DFT results

Q: What does PBEsol on HSE06 geometries give for S on C's site next to interstitial C in 4H-SiC (P63mc) (4H polytype, charge +1, spin 1/2, on the hexagonal site of C, about C1 symmetry)?
A: The sum of C atomic spin populations is 0.76 electrons, the sum of S atomic spin populations is 0.02 electrons and the sum of Si atomic spin populations is 0.22 electrons.